Crystal & Symmetry & Case & Functional & Remark & Result \\
\hline
aqueous cleavage of the Sn-O bond of Sn(OH)3-OZn(OH)(H2O)2 (a cluster model of an oxide of In, Ga, Zn or Sn, such as IGZO or ITO) by HF with H3O⁺ & - & with 3 extra waters treated explicitly, 1 mol L⁻¹ preassembled etchant, metal first coordinates the incoming group & PBE0-D3(BJ)/SMD//B3LYP-D4 & this method missed its lab check; the change with temperature is unreliable; the metal has fewer neighbors than in many solids, so may react far more easily than its film; the metal may hold too few waters; ωB97M-V's barriers on metals are below measured ones; forms with a further bridge, which can be much lower, were left out & log10 of the Eyring rate per bond in s⁻¹ (80 °C, 1 mol/L of preassociated etchant) 8.0 \\
(0001) face of ruthenium with atomic oxygen adsorbed in one of every four hcp hollows (2×2 periodicity) & - & reaction Hf(NEtMe)4 → C12H31HfN4* + H* (by C-H scission, on the surface's metal atoms; Hf(NEtMe)4 = tetrakis(ethylmethylamido)hafnium), surface cell area 1.01 nm² & r2SCAN+rVV10 & crowded by its periodic images & Bader charge of the reacting Ru atom at the transition state 0.03 e; Bader charge of the reacting C atom at the transition state 0.65 e; Bader charge of the reacting H atom at the transition state -0.18 e \\
SiMe3(NHSiMe3) adsorbed on bare W(110) & - & coverage 0.88 per nm², intact & r2SCAN+rVV10 & at best metastable, as a reacted form is lower in r2SCAN+rVV10 & net Bader charge on the adsorbate -0.12 e; work function change on adsorption -1.53 eV \\
6-atom iridium nucleus on clean TiN(111) (Ti-terminated) & - & no reaction with the surface & RPBE & the same calculation in r2SCAN+rVV10 missed its lab check; a larger cell may hold a lower, longer shape; the slab's magnetism may be an artefact & energy of the heaped or upright form less the flat-lying form 3.51 eV \\
β-gallium oxide & C2/m, no. 12 & aluminum-for-gallium substitution paired with a silicon-for-gallium substitution, charge +1, on the Ga site with 6 O at 1.94 to 2.07 Å and the Ga site with 4 O at 1.84 to 1.87 Å, atom: Al with 6 O at 1.87 to 2.00 Å, part of the defect & r2SCAN ΔSCF & such values missed their lab check, which had only other elements & core-level Al 2p binding-energy shift (relative to Al on Ga's site at charge 0) 0.39 eV; initial-state part of the Al 2p shift (relative to Al on Ga's site at charge 0) 0.37 eV; final-state (screening) part of the Al 2p shift (relative to Al on Ga's site at charge 0) 0.02 eV \\
zinc-blende SiGe & F-43m, no. 216 & interstitial germanium, ordered-alloy cell, N↑ − N↓ equivalent to 0 μB with defect charge +2 and 1 μB with defect charge +1 & HISS & one charge is never the lowest (negative U); such values missed their lab check & vertical emission energy if radiative (electron capture at charge +2) 0.26 eV; vertical photoionization energy (electron release from charge +1) 0.48 eV; vertical emission energy if radiative (hole capture at charge +1) 0.87 eV; vertical photoionization energy (hole release from charge +2) 1.09 eV \\
chlorine-passivated silicon (111) surface & - & reaction H2(g) + Cl* → H* + HCl(g) (exchange with a surface group; the two bonds swap partners) at a surface Si atom, 1.15 nm² supercell & transition-state theory on RPBE//r2SCAN+rVV10 & not checked against measurements; a higher saddle may lie on the way & log10 of the rate of crossing the barrier in s⁻¹ (from the gas at 1 Torr, per free site, 400 °C) -14.2; log10 of the rate of crossing the barrier in s⁻¹ (from the gas at 1 Torr, per free site, 600 °C) -10.0; log10 of the rate of crossing the barrier in s⁻¹ (from the gas at 1 Torr, per free site, 800 °C) -7.4; log10 of the rate of crossing the barrier in s⁻¹ (from the gas at 1 Torr, per free site, 1000 °C) -5.5 \\
the aqueous cleavage of the Si-O bond of Si(OH)2-O in the ring Si(OH)2O(SiH2O)4 (a cluster model of SiO2) by F⁻ & - & 3 further explicit waters, etchant at 1 mol/L, associative path & LC-ωPBE-D3(BJ)/SMD//B3LYP-D4 & this method missed its lab check; the change with temperature is unreliable & log10 of the Eyring rate per bond in s⁻¹ (80 °C, 1 mol/L of etchant) 1.3 \\